Calculated properties

Compound, Space group, System, Functional, Remark, Result, measured
Cs₂CeCl₆ (cesium hexachlorocerate(IV)), "P3̄m1, #164", "(0001) face, 18.0 Å film", hybrid DFT (HSE06), -, mean distance to the nearest neighbour 2.859 Å; distance between the film's outermost nuclei 15.31 Å; shortest distance between two atoms 2.594 Å, -
(100) Ba2 S2 Se2 Ta1 surface, "I4/mmm, #139", 11.9 Å film, v2-sregTM, -, work function 3.37 eV, -
Ga4AlN5, Imm2, -, DFT-PBEsol, -, calculated widest gap near the Fermi level 2.076 eV; calculated gap between filled and empty levels 2.076 eV, "Al0.2Ga0.8N (alloy, P63mc): optical gap = 3.88 eV (film, n-type, on sapphire, from transmission cut-off near 320 nm, nominal composition, optical transmission)"
Cd7 Se3 Te4, "R3m, #160", "S substitutional on Te (site 1 of 4), 1 in 12", MS1, doubtful: it includes the strain energy of another functional's geometry, substitution energy -0.32 eV, -
PbSnO₃ (lead metastannate), "R3̄, #148", "Al substitutional on Sn, 1 in 8", DFT-PBEsol, doubtful: it relaxed to a cell whose proportions differ from the given one's by over 8%, substitution energy -1.46 eV, -
S5 Te1 Zr3, "P31m, #157", -, PET-MAD-S 1.6+D3(BJ) (machine-learned potential), -, formation energy -1.75 eV/atom, -
In1 Pd3, "Pm3̄m, #221", "Rh substitutional on Pd, 1 in 24", hybrid DFT (HSE06), -, density of states within about 0.4 eV of the Fermi level 0.547 states/eV per atom, -
Hf1 N1 Ta2, "P4/nmm, #129", -, DFT-PBEsol, -, bulk modulus 228 GPa, -
PbGeN6Br2, Pm, -, hybrid DFT (HSE06), doubtful: it relaxed to a cell whose proportions differ from the given one's by over 8%, hole mass (harmonic mean over directions) 2.289 m_e, -
FrAuI2Cl, I4/mmm, "(100) surface, 12.2 Å film", hybrid DFT (HSE06), -, ionization potential 6.45 eV, -
CuSn2, Fm-3m, "(111) surface, 11.1 Å film", HSEsol, -, calculated band gap 0.00 eV, -
Al3 Ir2 La1, "Cmcm, #63", -, N12, -, density of states within about 0.4 eV of the Fermi level 0.492 states/eV per atom, -